PBEsol gives CuAuRe2O8 in I-4 a formation energy of -1.09 eV per atom.
SevenNet-0 (machine-learned potential) gives Ti4C3N in Pm-3m a formation energy of -1.17 eV per atom.
PBE predicts that Ca3MgO4 in P4/mmm (remark: doubtful: it includes the strain energy of another functional's geometry) has a formation energy of -2.78 eV per atom.
PBE gives NbW6 in Fmmm a formation energy of -0.03 eV per atom.
PBE+D3(BJ) predicts that CuGaCl4 in P2/m has a formation energy of -0.90 eV per atom.
PBE gives CsInClBr in P4mm (remark: doubtful: it includes the strain energy of another functional's geometry) a formation energy of -1.35 eV per atom.
WC gives Pt3Cd3Ga2 in Pmm2 (remark: doubtful: it includes the strain energy of another functional's geometry) a formation energy of -0.23 eV per atom.
PBEsol predicts that YAuAs2 in P4/nmm (remark: doubtful: it includes the strain energy of another functional's geometry) has a formation energy of -0.78 eV per atom.
r2SCAN gives SrMn2BiO6 in I4mm (ferromagnetic) (remark: doubtful: it includes the strain energy of another functional's geometry) a formation energy of -2.15 eV per atom.
PET-OMat-S (machine-learned potential) predicts that TiTaCSi in R3m has a formation energy of -0.59 eV per atom.
MACE-MPA-0+D3(BJ) (machine-learned potential) gives Cu2HgSiSe4 in I-4 a formation energy of -0.25 eV per atom.
LAK gives ScTiC2 in R-3m (remark: doubtful: it includes the strain energy of another functional's geometry) a formation energy of -0.56 eV per atom.
PBE gives Ni2AuAg in Pmm2 (remark: doubtful: it includes the strain energy of another functional's geometry) a formation energy of 0.27 eV per atom.
As measured, SiC (phase not stated) has a formation enthalpy of -0.337 eV/atom (298 K). PET-MAD-S 1.6 (machine-learned potential) gives SiC in P63/mmc a formation energy of 0.54 eV per atom.
LDA gives Pt4SSeTe6 in Pm (remark: doubtful: it includes the strain energy of another functional's geometry) a formation energy of -0.28 eV per atom.
PBEsol gives CoPdNi in P-3m1 a formation energy of 0.10 eV per atom.